First-principles data

When C18H24N6O6S2 (space group P-1, triclinic) is calculated with r2SCAN+rVV10, the mean Bader charge (C) is 0.16 e, the mean Bader charge (H) is 0.29 e, the mean Bader charge (O) is -1.41 e, the mean Bader charge (N) is -1.33 e and the mean Bader charge (S) is 3.39 e.
When RuNiCsBr6 (space group P312, trigonal) is calculated with r2SCAN+U+rVV10, the mean Bader charge (Cs) is 0.87 e, the mean Bader charge (Ni) is 1.02 e, the mean Bader charge (Ru) is 0.95 e and the mean Bader charge (Br) is -0.47 e.
We ran r²SCAN on Co3MnY2Ge4 (space group P-4m2, tetragonal) and found that its mean Bader charge (Y) is 1.73 e, its mean Bader charge (Mn) is 0.46 e, its mean Bader charge (Co) is -0.46 e and its mean Bader charge (Ge) is -0.63 e.
When Pu2NaF6 (space group I4/mmm, tetragonal) is calculated with r2SCAN+U, the mean Bader charge (Na) is 0.92 e, the mean Bader charge (Pu) is 2.03 e and the mean Bader charge (F) is -0.83 e.
We ran r²SCAN on Fe2Hf3Sc2 (space group C2/m, monoclinic) and found that its mean Bader charge (Sc) is 1.32 e, its mean Bader charge (Hf) is 0.52 e and its mean Bader charge (Fe) is -2.11 e.
When K2GeBr2Cl2 (space group I4/mmm) is calculated with r2SCAN+rVV10, the mean Bader charge (K) is 0.88 e, the mean Bader charge (Ge) is 1.12 e, the mean Bader charge (Br) is -0.73 e and the mean Bader charge (Cl) is -0.70 e.
We ran r²SCAN on NbPdSi (space group Pnma) and found that its mean Bader charge (Nb) is 1.14 e, its mean Bader charge (Pd) is -0.93 e and its mean Bader charge (Si) is -0.21 e.
When C14H13Cl2NO3 (space group P-1, triclinic) is calculated with r2SCAN+rVV10, the mean Bader charge (C) is 0.21 e, the mean Bader charge (H) is 0.11 e, the mean Bader charge (O) is -1.05 e, the mean Bader charge (N) is -0.68 e and the mean Bader charge (Cl) is -0.24 e.
When C3H4N2O2 (space group C2/c) is calculated with r2SCAN+rVV10, the mean Bader charge (C) is 1.29 e, the mean Bader charge (H) is 0.32 e, the mean Bader charge (O) is -1.26 e and the mean Bader charge (N) is -1.33 e.
When Al3Au5Sr (space group Cmcm, orthorhombic) is calculated with r²SCAN, the mean Bader charge (Sr) is 1.48 e, the mean Bader charge (Au) is -1.40 e and the mean Bader charge (Al) is 1.83 e.
When BaCdP2O7 (space group P-1) is calculated with r²SCAN, the mean Bader charge (Ba) is 1.71 e, the mean Bader charge (Cd) is 1.44 e, the mean Bader charge (P) is 3.86 e and the mean Bader charge (O) is -1.55 e.
When In2RhCa8 (space group C2/m, monoclinic) is calculated with r²SCAN, the mean Bader charge (Ca) is 1.18 e, the mean Bader charge (Rh) is -3.57 e and the mean Bader charge (In) is -2.95 e.
We ran r2SCAN+rVV10 on CeTl3Se3 (space group P2_1/m, monoclinic) and found that its mean Bader charge (Tl) is 0.48 e, its mean Bader charge (Ce) is 1.78 e and its mean Bader charge (Se) is -1.07 e.
We ran r2SCAN+rVV10 on Bi3Pd2Ca (space group Pmc2_1, orthorhombic) and found that its mean Bader charge (Ca) is 1.38 e, its mean Bader charge (Pd) is -0.74 e and its mean Bader charge (Bi) is 0.03 e.
When AuAgPd2Ca4 (space group R-3m, rhombohedral) is calculated with r²SCAN, the mean Bader charge (Ca) is 1.35 e, the mean Bader charge (Pd) is -1.44 e, the mean Bader charge (Ag) is -1.07 e and the mean Bader charge (Au) is -1.45 e.
When Ga3Ca2Sr (space group Cmmm, orthorhombic) is calculated with r²SCAN, the mean Bader charge (Sr) is 1.24 e, the mean Bader charge (Ca) is 1.31 e and the mean Bader charge (Ga) is -1.29 e.
When KGaC2O6 (space group R-3, rhombohedral) is calculated with r²SCAN, the mean Bader charge (K) is 0.89 e, the mean Bader charge (Ga) is 2.11 e, the mean Bader charge (C) is 2.39 e and the mean Bader charge (O) is -1.30 e.
When HfSi2 (space group P6222) is calculated with r²SCAN, the mean Bader charge (Hf) is 1.39 e and the mean Bader charge (Si) is -0.70 e.
When HgGe2S4 (space group I4/m) is calculated with r2SCAN+rVV10, the mean Bader charge (Hg) is 0.02 e, the mean Bader charge (Ge) is 1.43 e and the mean Bader charge (S) is -0.72 e.
When LiIrIn2 (space group Fm-3m) is calculated with r²SCAN, the mean Bader charge (Li) is 0.86 e, the mean Bader charge (Ir) is -1.58 e and the mean Bader charge (In) is 0.36 e.
We ran r²SCAN on CaYNb2O7 (space group Imma) and found that its mean Bader charge (Ca) is 1.62 e, its mean Bader charge (Y) is 2.28 e, its mean Bader charge (Nb) is 2.73 e and its mean Bader charge (O) is -1.34 e.
We ran r²SCAN on InTi8Sb2 (space group C2/m, monoclinic) and found that its mean Bader charge (Ti) is 0.59 e, its mean Bader charge (In) is -1.43 e and its mean Bader charge (Sb) is -1.65 e.
When PaIn2Br4Cl2 (space group C2/m, monoclinic) is calculated with r2SCAN+rVV10, the mean Bader charge (In) is 0.78 e, the mean Bader charge (Pa) is 2.36 e, the mean Bader charge (Br) is -0.64 e and the mean Bader charge (Cl) is -0.69 e.
When Zr10NiSnSb4 (space group I422) is calculated with r²SCAN, the mean Bader charge (Zr) is 1.00 e, the mean Bader charge (Ni) is -1.56 e, the mean Bader charge (Sn) is -1.50 e and the mean Bader charge (Sb) is -1.73 e.